DyCuS2 (Pnma) by DFT (r2SCAN) → heat of formation -1.61 eV per atom
Na$_2$Sn$_3$Br$_8$ (No. 12) by r2SCAN+rVV10 → heat of formation -1.08 eV per atom
BaNiGa2 (R-3m) by DFT (r2SCAN) → heat of formation -0.42 eV per atom
Ag$_3$SbI$_2$Cl$_6$ (No. 12) by r2SCAN+rVV10 → heat of formation -0.65 eV per atom
C4H12Cl4Se2Te (P21/c) by r2SCAN+rVV10 → heat of formation -0.32 eV per atom
KNaZrCl6 (P-31c) by r2SCAN+rVV10 → heat of formation -2.23 eV per atom
Pt$_2$AuB (No. 160) by DFT (r2SCAN) → heat of formation -0.11 eV per atom
Ni7Al (Fm-3m) by DFT (r2SCAN) → heat of formation -0.19 eV per atom
MgPtAg (C2/m) by DFT (r2SCAN) → heat of formation -0.50 eV per atom
Cs$_2$NiVS$_4$ (No. 15) by r2SCAN+rVV10 → heat of formation -1.24 eV per atom
RbBaUBr6 (P-31c) by r2SCAN+U → heat of formation -2.07 eV per atom
Na$_4$EuGe$_2$Te$_6$ (No. 5) by r2SCAN+rVV10 → heat of formation -0.90 eV per atom
Ti6GaSb2 (P-62m) by DFT (r2SCAN) → heat of formation -0.53 eV per atom
V13Fe3 (Amm2) by DFT (r2SCAN) → heat of formation -0.04 eV per atom
NiPd$_5$S (No. 123) by DFT (r2SCAN) → heat of formation -0.10 eV per atom
FrBaNbS$_4$ (No. 11) by r2SCAN+rVV10 → heat of formation -1.69 eV per atom
ZrVAt$_6$ (No. 162) by r2SCAN+rVV10 → heat of formation -0.72 eV per atom
BaHg2F8 (I422) by DFT (r2SCAN) → heat of formation -2.06 eV per atom
SrMgGa2Al2 (P-3m1) by DFT (r2SCAN) → heat of formation -0.28 eV per atom
Nb4Pd3Se12 (C2/m) by r2SCAN+rVV10 → heat of formation -0.77 eV per atom
TmNiP (No. 194) by DFT (r2SCAN) → heat of formation -1.35 eV per atom
SrMg$_5$Br$_{12}$ (No. 12) by r2SCAN+rVV10 → heat of formation -1.80 eV per atom
MgPdAuGa (No. 216) by DFT (r2SCAN) → heat of formation -0.54 eV per atom
SrPd$_2$Bi (No. 166) by r2SCAN+rVV10 → heat of formation -0.60 eV per atom
C9H5O5Re (P-1) by r2SCAN+rVV10 → heat of formation -0.47 eV per atom
Ta$_2$InC (No. 194) by DFT (r2SCAN) → heat of formation -0.46 eV per atom
Na$_4$PaHf$_3$S$_8$ (No. 166) by DFT (r2SCAN) → heat of formation -1.67 eV per atom
Bi2Se3 (C2/m) by r2SCAN+rVV10 → heat of formation -0.41 eV per atom; vs experiment: Bi2Se3 (R-3m): formation enthalpy -33.45 kcal/mol (298 K, thermochemical measurement)
HgGe$_2$S$_2$ (No. 166) by r2SCAN+rVV10 → heat of formation -0.18 eV per atom
Ce4FeBi2 (I4/mmm) by r2SCAN+rVV10 → heat of formation -0.67 eV per atom
Fr₂LiAsS₄ (No. 36) by r2SCAN+rVV10 → heat of formation -1.03 eV per atom
K2NaInCl6 (P21/c) by r2SCAN+rVV10 → heat of formation -1.98 eV per atom